Computed values

HSE06 on r2SCAN geometries gives an O atom (bonded to 1 In and 2 Ga at 1.88 to 2.08 Å) in In-Ga-O in the amorphous phase (In:Ga at. ratio 1:5) (defect-free, melt-quenched sample 4) (remark: such values missed their lab check; a learned potential made the glass) an oxygen-17 quadrupolar coupling C_Q of 4.30 MHz. hybrid DFT (HSE06) predicts that the point defect P<sub>N</sub> in AlN (net spin moment: 1 μB for charge +1, 0 μB for charge 0) (remark: such barriers missed their lab check, and real ones can be far lower) has a Marcus barrier for valence-band hole capture by the 0 charge state of 0.01 eV.